Computed values

When CuF<sub>12</sub>V<sub>2</sub> (space group P-1) is calculated with HSE06, the high-frequency dielectric constant is 2.66, the refractive index (RI) is 1.63, the birefringence is 0.036, the reflectance R (hν < E<sub>g</sub>) is 0.057 and the clamped-ion polarisability is 15.2 Å³ per formula unit.

When scheelite-type KO<sub>4</sub>Re is calculated with r2SCAN, the high-frequency dielectric constant is 2.64, the phonon contribution to the static permittivity is 2.45, the refractive index (RI) is 1.63, the birefringence is 0.040, the reflectance R (hν < E<sub>g</sub>) is 0.057 and the clamped-ion polarisability is 8.58 Å³ per formula unit. When it is measured, the refractive index is 1.643 (tetragonal, at 589 nm).

When Bi<sub>4</sub>S<sub>7</sub>Sr (space group Cm) is calculated with HSE06, the high-frequency dielectric constant is 9.47, the refractive index (RI) is 3.08, the birefringence is 0.409, the reflectance R (hν < E<sub>g</sub>) is 0.260 and the clamped-ion polarisability is 55.8 Å³ per formula unit.

We ran HSE06 on Bi<sub>2</sub>ClNdO<sub>4</sub> (space group P4/mmm) and found that its high-frequency dielectric constant is 4.91, its refractive index (RI) is 2.22, its birefringence is 0.160, its reflectance R (hν < E<sub>g</sub>) is 0.143 and its clamped-ion polarisability is 18.9 Å³ per formula unit.

We ran r2SCAN on Ca<sub>5</sub>O<sub>6</sub>Sr (space group C2/m) and found that its high-frequency dielectric constant is 3.53, its phonon contribution to the static permittivity is 11.9, its refractive index (RI) is 1.88, its birefringence is 0.001, its reflectance R (hν < E<sub>g</sub>) is 0.093 and its clamped-ion polarisability is 18.8 Å³ per formula unit.

When AgBaO<sub>8</sub>W<sub>2</sub> (space group P-1) is calculated with HSE06, the high-frequency dielectric constant is 4.62, the refractive index (RI) is 2.15, the birefringence is 0.635, the reflectance R (hν < E<sub>g</sub>) is 0.133 and the clamped-ion polarisability is 23.9 Å³ per formula unit.

When Ag<sub>2</sub>S<sub>3</sub>SeY<sub>2</sub> (space group Cm) is calculated with r2SCAN, the high-frequency dielectric constant is 7.17, the phonon contribution to the static permittivity is 9.81, the refractive index (RI) is 2.68, the birefringence is 0.133, the reflectance R (hν < E<sub>g</sub>) is 0.208 and the clamped-ion polarisability is 29.0 Å³ per formula unit.

When hexagonal FeInO<sub>3</sub> (space group P6<sub>3</sub>/mmc) is calculated with HSE06, the high-frequency dielectric constant is 4.74, the refractive index (RI) is 2.18, the birefringence is 0.008, the reflectance R (hν < E<sub>g</sub>) is 0.137 and the clamped-ion polarisability is 7.83 Å³ per formula unit.

When P (space group P-3m1) is calculated with r2SCAN and r2SCAN+rVV10, the high-frequency dielectric constant is 8.85, the phonon contribution to the static permittivity is 0.00, the refractive index (RI) is 2.97, the birefringence is 0.979, the reflectance R (hν < E<sub>g</sub>) is 0.247 and the clamped-ion polarisability is 3.72 Å³ per formula unit. As measured, P (I-43m) has a refractive index of 2.1442 (at 589 nm, isotropic form). As measured, P (black phosphorus, Cmce) has a size of the birefringence of 0.245 (at 520 nm).

When F<sub>8</sub>O<sub>2</sub>V<sub>2</sub>Zn (space group P-1) is calculated with HSE06, the high-frequency dielectric constant is 2.40, the refractive index (RI) is 1.55, the birefringence is 0.027, the reflectance R (hν < E<sub>g</sub>) is 0.046 and the clamped-ion polarisability is 13.2 Å³ per formula unit.

When Sr3Lu2O6 (space group I4/mmm) is calculated with r2SCAN (remark: has imaginary modes), the high-frequency dielectric constant is 3.68, the refractive index (RI) is 1.92, the birefringence is 0.031, the reflectance R (hν < E<sub>g</sub>) is 0.099, the clamped-ion polarisability is 20.3 Å³ per formula unit and the highest LO frequency of the IR-active modes is 704 cm⁻¹.

We ran r2SCAN and r2SCAN+rVV10 on AuBa<sub>2</sub>P (space group Fm-3m) and found that its high-frequency dielectric constant is 14.9, its phonon contribution to the static permittivity is 16.6, its refractive index (RI) is 3.86, its birefringence is 0.000, its reflectance R (hν < E<sub>g</sub>) is 0.347 and its clamped-ion polarisability is 23.5 Å³ per formula unit.

When black dioptase (CuSiO3) (space group R-3) is calculated with PBEsol+U, the high-frequency dielectric constant is 2.88, the phonon contribution to the static permittivity is 1.56, the refractive index (RI) is 1.70, the birefringence is 0.082, the reflectance R (hν < E<sub>g</sub>) is 0.067 and the clamped-ion polarisability is 7.21 Å³ per formula unit.

When ZnO (space group P3m1) is calculated with r2SCAN, the high-frequency dielectric constant is 4.42, the phonon contribution to the static permittivity is 4.74, the refractive index (RI) is 2.10, the birefringence is 0.009, the reflectance R (hν < E<sub>g</sub>) is 0.126 and the clamped-ion polarisability is 3.00 Å³ per formula unit. In experiments on ZnO (P63mc), the electronic permittivity is 3.7. In experiments on ZnO (hexagonal, P63mc), the size of the birefringence is 0.016 (at 589 nm). In experiments on ZnO (phase not stated), the refractive index is 1.99 (powder, pigment, direction-averaged).

We ran r2SCAN and r2SCAN+rVV10 on Cs2Hg3I8 (space group Cm) and found that its high-frequency dielectric constant is 4.24, its phonon contribution to the static permittivity is 4.92, its refractive index (RI) is 2.06, its birefringence is 0.068, its reflectance R (hν < E<sub>g</sub>) is 0.120 and its clamped-ion polarisability is 71.9 Å³ per formula unit.

When AgGeLaTe<sub>3</sub> (space group P2<sub>1</sub>/m) is calculated with HSE06, the high-frequency dielectric constant is 12.5, the refractive index (RI) is 3.54, the birefringence is 0.271, the reflectance R (hν < E<sub>g</sub>) is 0.313 and the clamped-ion polarisability is 33.3 Å³ per formula unit.